At the r²SCAN level, ordered Ge0.25Si0.75 (P3m1, No. 156) (-2% biaxial strain in the (0001) plane) shows an E_strained − E_unstrained of 12.47 meV atom⁻¹ and an average in-plane stress (σxx + σyy)/2 (tensile > 0) of -4.945 GPa. According to r²SCAN, ordered Si0.5Ge0.5 (Pmma, No. 51) (-1.5% biaxial strain in the (001) plane, other dimensions held) has an E_strained − E_unstrained of 6.580 meV atom⁻¹ and an average in-plane stress (σxx + σyy)/2 (tensile > 0) of -3.235 GPa. According to GGA-PBE, wurtzite InN (P63mc) (-0.8% biaxial strain in the (0001) plane) has an E_strained − E_unstrained of 1.517 meV atom⁻¹ and an average in-plane stress (σxx + σyy)/2 (tensile > 0) of -1.900 GPa. At the MACE-MPA-0 (machine-learned potential) level, NaNCO (R3m, No. 160) (+0.75% biaxial strain in the (0001) plane) shows an E_strained − E_unstrained of 0.209 meV atom⁻¹ and an average in-plane stress (σxx + σyy)/2 (tensile > 0) of 0.290 GPa. At the PET-OMat-S (machine-learned potential) level, AlBP2 (P-4m2, No. 115) (-2.25% biaxial strain in the (110) plane, other dimensions held) shows an E_strained − E_unstrained of 14.29 meV atom⁻¹ and an average in-plane stress (σxx + σyy)/2 (tensile > 0) of -6.601 GPa. At the GGA-PBEsol level, tetragonal CaC2 (-1.5% uniaxial strain along [110]) shows an E_strained − E_unstrained of 1.390 meV atom⁻¹ and a uniaxial stress (tension positive) of -1.792 GPa. At the GGA-PBE level, Mg2Si (Fm-3m) (-1.5% uniaxial strain along [110]) shows an E_strained − E_unstrained of 1.697 meV atom⁻¹ and a uniaxial stress (tension positive) of -1.653 GPa. At the PW91 level, YKS2 (R-3m, No. 166) (+0.75% biaxial strain in the (0001) plane) shows an E_strained − E_unstrained of 0.851 meV atom⁻¹ and an average in-plane stress (σxx + σyy)/2 (tensile > 0) of 0.748 GPa. At the MEAM (force field) level, wurtzite AlN (P63mc) (+2% biaxial strain in the (0001) plane) shows an E_strained − E_unstrained of 8.404 meV atom⁻¹ and an average in-plane stress (σxx + σyy)/2 (tensile > 0) of 5.890 GPa. At the GGA-PBE level, rhombohedral GeTe (-1% biaxial strain in the (0001) plane) shows an E_strained − E_unstrained of 1.573 meV atom⁻¹ and an average in-plane stress (σxx + σyy)/2 (tensile > 0) of -0.903 GPa. According to PET-MAD-S 1.6 (machine-learned potential), cubic InP (F-43m, No. 216) (-1.5% biaxial strain in the (001) plane) has an E_strained − E_unstrained of 2.990 meV atom⁻¹ and an average in-plane stress (σxx + σyy)/2 (tensile > 0) of -1.252 GPa. According to PET-MAD-S 1.6 (machine-learned potential), rock-salt NaBr (+3% biaxial strain in the (111) plane, other dimensions held) has an E_strained − E_unstrained of 7.402 meV atom⁻¹ and an average in-plane stress (σxx + σyy)/2 (tensile > 0) of 1.412 GPa.